PBEsol on HSE06 geometries predicts that a carbon–magnesium defect pair (C_Al–Mg_Al) in α-alumina (R3̄c) (charge +2, spin 1, about C1 symmetry, nucleus: Al with 6 O at 1.79 to 2.01 Å, 3.3 Å from the atom with the most spin) has an e²qQ/h of ²⁷Al of -4.20 MHz and a Voronoi spin population of the atom of -0.005 electrons.
DD-PBE0 predicts that a-In-Ga-Zn-O (In:Ga:Zn = 4:1:1) containing an H_i defect (remark: a learned potential made the glass; not checked against measurements; some of its traps are shallow in r2SCAN, and may ionise in a larger cell) has a σ of ε(+1/-1) over sites of 0.22 eV and a standard deviation among sites of the charge-state transition level (+1/-1), after any energetically downhill hop in either charge state of 0.22 eV.
RPBE//r2SCAN+rVV10 gives the reaction Sn* + 4 F* + 2 SiBr4(g) → Sn vacancy + SnF2Br2(g) + 2 SiFBr3(g) at a top Sn atom (originally bonded to 5 O and 1 F) on rutile SnO₂(110) fluorinated to a coverage of 9.3 F atoms/nm² (1.29 nm² cell) (remark: r2SCAN+rVV10 missed its lab check on which materials etch; sensitive to the slab's thickness) an overall reaction energy, normalised to the number of atoms removed of 0.64 eV.
HSE06 ΔSCF on r2SCAN geometries predicts that a carbon–tungsten defect pair (C_S–W_Mo) in 2H-molybdenum disulfide (2H polytype, at the measured lattice, charge 0, atom: W with 1 C at 2.02 Å and 5 S at 2.40 to 2.44 Å, part of the defect) (remark: such values missed their lab check, which had only other elements) has a W 4f XPS chemical shift vs. W on the Mo site (q = 0) of -0.17 eV.
rev-vdW-DF2 predicts that Pt(CH3)2(cod) adsorbed on Pt(111) (cod: 1,5-cyclooctadiene) (remark: this method missed its lab check) has an E_ads (negative if bound) of -2.10 eV and a formation energy w.r.t. Pt(s) + CH₄(g) + H₂(g) of 7.82 eV.
PBEsol + Landauer transport gives silicon impurity at the Σ5 (210)[001] symmetric tilt boundary in fcc aluminum (substituting for Al, 2.8 solute atoms per nm²) (remark: the same calculation in r2SCAN missed its lab check on pure metals' clean boundaries; may not be converged) a segregation-induced change in GB specific resistance of -0.008 fΩ m², an areal resistance of 0.378 fΩ m², a 1 − T̄ (T̄ = mean electron transmission probability) of 36.1 % and a conductance per area from the Landauer formula of 0.9537 ×10¹⁵ S/m².
r2SCAN gives F on O's site in amorphous In-Ga-Zn oxide (In:Ga:Zn = 3:2:1) (at an O site originally bonded to Ga at 1.88 Å, Zn at 2.15 Å, In at 2.17 Å, Ga at 2.25 Å) (remark: a learned potential made the glass; not checked against measurements; one site in one model) a Fermi level, counted upwards from the conduction band minimum, at which the ion takes two electrons and parts into a neutral O vacancy and a distant ion (charge +1) of 0.56 eV.
optB88-vdW//rev-vdW-DF2 predicts that the surface reaction (CH₃)₂NNH₂* → N(CH₃)₂* + NH₂* on Ru(0001) precovered with 1.3 PhEt/nm² (1.59 nm² cell, PhEt: ethylbenzene) (remark: the same calculation in rev-vdW-DF2 missed its lab check on clean surfaces' barriers; any barrier to entering the layer is left out) has an ETS − E(gas-phase reactant) of -1.14 eV.
r2SCAN predicts that GaSb (gallium antimonide) (F4̄3m) (in compression along [111], other stresses relaxed) has a lateral strain ε_lat parallel to [11̄0] at 0.8% axial shortening of 0.1 %, a lateral strain ε_lat parallel to [11̄0] at 2% axial shortening of 0.4 %, a lateral strain ε_lat parallel to [11̄0] at 4% axial shortening of 0.8 %, a lateral strain ε_lat parallel to [11̄0] at 6% axial shortening of 1.3 %, a lateral strain ε_lat parallel to [11̄0] at 8% axial shortening of 1.9 % and a lateral strain ε_lat parallel to [11̄0] at 10% axial shortening of 2.5 %.
DD-PBE0 on HSE06 geometries gives an osmium substitutional on silicon in beta-silicon nitride (charge +2, spin 1, about Cs symmetry, nucleus: Si with 4 N at 1.71 to 1.80 Å, 3.26 Å from the atom with the most spin, mean of 2 alike) (remark: the ground state is unsure) a Voronoi spin population of the atom of 0.011 electrons.
PBEsol ΔSCF on r2SCAN+rVV10 geometries gives an O atom (in C12H21O5Ti; bonded to C and Ti; accepting an H bond from O; one of 2 alike) of the adsorbed product of the step O-Ti(C5Me5)(OMe)2* + O3 → O-Ti(OMe)2(C5Me5O3)* (earlier: Ti(C5Me5)(OMe)3 binds at O-H and loses OMe as MeOH) on OH-terminated α-cristobalite SiO₂(101) bearing 4.9 single Si–OH groups per square nanometer (coverage 0.61 per nm²) (remark: its lab check passed, but had no case like this; the product may have lower forms) an O 1s core ionization energy (relative to the vacuum level of the surface with no adsorbate, calibrated using one experimental peak) of 537.26 eV and a XPS chemical shift of O 1s from the substrate component of -0.68 eV.
ωB97X-D3(BJ) gives the In(CH₃)F₂ + HF → InF₃ + CH₄ protolysis transition state in the gas phase (singlet path) an incipient H–C bond distance of 1.41 Å and a Mayer bond order of the incipient H···C bond of 0.45.
TASK gives near-interface H interstitial in the o-HfO₂(100)/a-SiO₂ stack (0.7 Å into the amorphous SiO2 from interface 1, bonded to 1 O at charge +1, bonded to 1 Si at charge -1) (remark: one site in one model; the same calculation in HSE06 missed its lab check) an effective correlation energy U for defect charge q = 0 of -6.66 eV.
r2SCAN with HSE06 band edges + a hydrogenic model with r2SCAN's band mass predicts that the sodium interstitial in GaAl₃P₄ (P4̄3m) (an ordered alloy) (remark: a lower state may be missing) has a charge-state transition level (0/+) referenced to the VBM of 2.16 eV and a charge-state transition level (0/+) under the CBM of 0.15 eV.
RPBE//r2SCAN+rVV10 gives the reaction O(surface) + Cl2(g) → 2 Cl(surface) + 1/2 O2(g) on initially bare Cu2O(111), after replacing 7.3 O per nm² by 2 Cl each (1.24 nm² cell) (remark: not checked against measurements; a rebuilt layer, which a real surface needn't reach) a mean energy change of the reaction on going from zero to this coverage of -0.95 eV.
rev-vdW-DF2 predicts that Al(hfac)(CH3) adsorbed on Al/Cu-terminated θ-CuAl2(101) (hfac: hexafluoroacetylacetonate) has a r_max(O–C), adsorbate-internal bonds of 1.45 Å, a longest intra-adsorbate C-C bond length of 1.53 Å and a r_max(C–F), adsorbate-internal bonds of 1.36 Å.
rev-vdW-DF2 predicts that the reaction MoBr4* → MoBr3* + Br* on Si-terminated tetragonal MoSi2(112) precovered with 8.1 Cl per nm² (1.24 nm² cell) (remark: this method missed its lab check on clean surfaces' barriers; the layer has a lower arrangement that the search missed; the saddle has no imaginary mode on a rigid slab; the surface itself rearranges; the layer rearranges into a higher form than its reference, and a lower one may exist; may include a further rebuilding of the surface; it binds differently on the clean surface) has a transition-state destabilisation relative to the clean surface, both energies referenced to the gas (positive = less stable) of 3.65 eV.
PBEsol ΔSCF on r2SCAN+rVV10 geometries gives a surface Ir atom (bonded to O and 9 Ir, and to I of the adsorbate; 1.2 Å below the adsorbate-free surface's top heavy atom; one of 2 alike) beside intact adsorbed TiI4 on Ir(111)-(2×2) with 0.25 ML of O in fcc sites (coverage 0.98 per nm²) (remark: its lab check passed, but had no case like this; at best metastable, as a reacted form is lower; a bond of the surface opens) an Ir 4f7/2 BE (vs. EF, one-point calibration to experiment) of 60.71 eV and a XPS chemical shift of Ir 4f7/2 from the substrate component of -0.10 eV.
r2SCAN+rVV10 with HSE06 band edges + a hydrogenic model with r2SCAN's band mass predicts that a tellurium substitutional on antimony in Al₂SbAs (P4̄m2) (an ordered alloy, in the growth that favours it most, with chemical potentials relative to the elements of -0.88 eV for Te and -0.48 eV for Sb) (remark: not checked against measurements) has an E_form at the VBM (q = 0) of 0.62 eV.
r2SCAN gives a Zn atom (neighbours O at 1.93, 1.93 and 2.00 Å; H at 1.75 Å; nearest metal Ga at 2.85 Å; 1.75 Å from the defect) at an O vacancy holding one H (charge 0; as H on metal; the missing O was bonded to 3 In; nearest metals In at 1.8 Å, In at 2.0 Å, In at 2.2 Å, Zn at 3.1 Å and Zn at 3.3 Å) in a-InGaZnO₄ (low density, 4.75 g/cc) (remark: not checked against measurements; a learned potential made the glass; it may ionize in a larger cell; the isotropic part lacks core polarization; this form is never the stable one in HSE06) an a_iso(⁶⁷Zn) of 59.4 MHz, a principal ⁶⁷Zn HFCC (smallest in magnitude) of 54.8 MHz, an intermediate-magnitude principal component of the zinc-67 hyperfine interaction of 55.0 MHz and a principal ⁶⁷Zn hyperfine coupling constant of largest magnitude of 68.3 MHz.
PBEsol on HSE06 geometries gives Ga on Hf's site next to Y on Zr's site in HfZrO4 (Pc) (polar orthorhombic phase, Hf and Zr in alternate (001) planes, charge -1, spin 1/2, about C1 symmetry) (remark: this charge is never the stable one) a summed spin population Σρ(Ga) of -0.01 electrons, a summed spin population Σρ(Hf) of -0.01 electrons, a summed spin population Σρ(O) of 1.03 electrons, a summed spin population Σρ(Y) of 0.00 electrons and a summed spin population Σρ(Zr) of -0.01 electrons.
r2SCAN+rVV10 predicts that one Kr atom in Ta₂O₅ with an amorphous structure (remark: not checked against measurements; a learned potential made the glass) has an E(host + gas) − E(host) − E(free gas) at the most stable site (median of 5 cells) of 0.46 eV and an incorporation energy with zero-point correction at the most stable site (from the free gas, negative if exothermic, median over 5 cells) of 0.49 eV.
optB88-vdW//rev-vdW-DF2 gives CH2C adsorbed on Al/Rh-terminated RhAl(110) precovered with 4.9 AlCl per nm² (1.01 nm² cell) (remark: the same calculation in rev-vdW-DF2 missed its lab check on clean surfaces) a ΔEf [CH₄(g)/H₂(g) reference] of 2.85 eV and a change in E_ads with respect to the pristine surface (positive = less strongly bound) of 0.21 eV.
G0W0@ωB97X-D3(BJ)//ωB97X-D3(BJ) gives gaseous Nb(NtBu)(OH) (name: (tert-butylimido)(hydroxo)niobium) (remark: not checked against measurements; a ground state's spin is unsure) a BE of occupied level 19 (levels counted from the highest, degeneracies grouped) of 29.6 eV and a BE of occupied level 20 (levels counted from the highest, degeneracies grouped) of 39.0 eV.